Calculated properties

With rev-vdW-DF2, we obtain for *HCN → *CH + *N over W(110) a breaking C-N bond distance at the TS of 2.00 Å, a rigid-slab imaginary frequency at the first-order saddle point, given as a positive number of 392 cm-1, a net Bader charge of the adsorbate at the transition state of -1.76 e and a ZPE difference between transition state and initial state of -0.07 eV. With RPBE + a wind-force scattering model, we obtain for the jump of one solute Ti atom into a neighboring Nb vacancy in niobium (Nb) in Im-3m, no. 229 (2.86 Å jump with fractional vector 0.5, 0.5, 0.5) (remark: the same calculation in r2SCAN missed its lab check; its sign is often wrong in transition metals) a wind effective valence times resistivity, K, with the current parallel to the atomic jump (negative sign for a wind force along the electron flow) of 67 micro-ohm cm. With DFT-r2SCAN, we obtain for the Al monovacancy on the mixed Al–Cu termination of C2/m CuAl(001) (ideal cut, lowest-energy termination, cell with β = 125°) (remark: this method missed its lab check on pure metals' adatoms; its lowest form is Cu vacancy plus Cu on Al's site; a lower path may exist) an E_m (⊥ [0-10]) of 1.80 eV, an E_a of diffusion ⊥ [0-10], formation energy included, stoichiometric crystal at 300 °C of 2.74 eV and a saddle-point energy for hopping across [0-10], referenced to the unreconstructed defect of 1.58 eV. With HISS, we obtain for a near-interface O vacancy in the nitrided SiO2/4H-SiC system on the polar (0001) and (000-1) faces (3.0 Å into the amorphous SiO2 from interface 1, the Si face, (0001), of 4H-SiC against nitrided SiO2, at a site bonded to 2 Si) (remark: one site in one model; a lower state of another sort isn't counted; the same calculation in HSE06 missed its lab check) a defect effective U parameter centered on charge state +1 of -0.65 eV. Calculations on SiCl2I2 on Si-terminated RhSi(011) in the MnP structure, indexed with b < a < c with RPBE//rev-vdW-DF2 (remark: the same calculation in rev-vdW-DF2 missed its lab check) yield a surface binding energy of the adsorbate, E_b (negative if bound) of 0.24 eV and a formation energy referenced to gas-phase HCl, SiH4, HI and H2 of -2.25 eV. Calculations on a regular Hf-O bond near the interface of HfO2/nitrided SiO2 on Si(001) (1.1 Å into the amorphous SiO2 from interface 2, the first interface of SiO2 with HfO2, total charge 0, reaction: Hf-O + H2O → Hf-OH + H-O) with DFT-r2SCAN (remark: one path at one site in one model; no saddle lies above both ends; not checked against measurements) yield a transition-state energy, E_TS, with the bare neutral site and H2O in the gas phase as the energy zero of 1.72 eV. Calculations on gaseous [Bi(OiPr)3]2 with PBE0-D3(BJ) yield a dipole moment μ of 0.31 D, a HOMO level of -6.90 eV, a computed HOMO/LUMO gap, ΔE_H-L of 6.08 eV, a ZPVE of 1543.3 kJ mol⁻¹, a standard molar entropy S°_m(298 K) of 950 J/(mol K) and a harmonic ν̃ of the most intense IR band of 1151 cm-1. With RPBE, we obtain for the fcc Cu(111) / CsCl-type NiAl(110) junction (listed from the bottom up, matched at 16:8 surface cells, strained by up to 2.6%, each crystal's close-packed rows turned from the last one's by 10°) (remark: the same calculation in r2SCAN missed its lab check; an idealized interface) a W_adh, NiAl on Cu of 2.09 J/m^2. Calculations on the reaction [C4H9S]* + MoCp2H2 → H* + [C4H9S]MoH(C5H5)2 (MoCp2H2 = bis(cyclopentadienyl)dihydridomolybdenum) at a full inhibitor layer of butanethiol (bound by BuSH → C4H9S* + ½ H2; 5.6 per nm²), less one molecule per cell, on TiN(100) (clean surface) (1.78 nm² cell, gas at 10 Pa) with transition-state theory on optB88-vdW//r²SCAN+rVV10 (remark: not checked against measurements; other bonds change too; the reference layer relaxed to a lower form; with estimated vibrations) yield an Arrhenius activation energy for desorption of the gaseous product at 250 °C of 1.31 eV and a lg(k_des/s⁻¹) for gaseous product desorption, T = 250 °C of 6.9. Calculations on interstitially incorporated Rh in amorphous W50Si20N30 (relaxed from the largest voids, mean over sites) with RPBE on r²SCAN geometries (remark: not checked against measurements; a learned potential made the glass) yield a heat of solution relative to bulk Rh of 0.19 eV. With DD-RSH-CAM, we obtain for Zr on Sn's site in α-SnO in P4/nmm (remark: an unsure finite-size correction; a charge may not be stable; less sure for a partly filled d or f shell; the host's gap may be too wide; this method missed its lab check) a (+2/+1) double donor level above the valence band of 0.20 eV and a (+2/+1) double donor level below the conduction band of 0.30 eV. With RPBE ΔSCF on r²SCAN+rVV10 geometries, we obtain for an N atom (bonded to 2 C and Ga; one of 3 alike) of gaseous tris(dimethylamido)gallium (Ga(NMe2)3) (isolated molecule) (remark: its lab check passed, but lacked some of these elements) a N 1s CEBE (vs. vacuum, calibrated to one measured line) of 403.48 eV and a nitrogen 1s core-electron binding energy shift (ΔCEBE) from N bonded to 3 H in gaseous NH3 of -2.04 eV.